With DFT-PBEsol, we obtain for PbAg2Se2 (space group P-3m1) a Hill shear modulus of 18.27 GPa, a Young's modulus (Voigt–Reuss–Hill average) of 49.93 GPa, a c11 of 87.17 GPa, a c12 of 50.39 GPa, a c13 of 49.55 GPa and a c33 of 87.01 GPa.